DFT results

Formula, Space group, Case, Method, Remark, Result
NiSe6I2, P-1, "gap: HSE06, wavelength: 589, thickness: 500", "r2SCAN+rVV10 with independent particles and HSE06's gap, where absorption reaches 1 per μm", "by direct transitions alone, 0.04 eV above the indirect gap", photon energy at which the absorption coefficient reaches 1 μm⁻¹ 1.46 eV
Tl3BaBr5, P212121, -, mBJ, -, calculated mBJ band gap 4.24 eV
Li2CoF5, C2/c, -, r²SCAN, -, magnetic moment per atom 0.00 μB per atom
OsV2O6, P-42_1m, -, r²SCAN, -, magnetic moment per atom 0.22 μB per atom
Ho3Mg3CuAu2, P-62m, -, r²SCAN, 4f levels left out, calculated band gap 0.00 eV
Lu12Ni2Sn3, I4/mmm, -, r²SCAN, -, volume 25.2 Å3/atom
half-Heusler HoPdSb, -, -, GGA-PBE, 4f levels left out, calculated band gap 0.22 eV
CoS2O7, C2, -, PBEsol+U+V, -, d-orbital contribution to the valence band maximum from PBEsol+U+V 2 %; mean linear-response U 8.62 eV; mean linear-response V (metal–ligand) 1.32 eV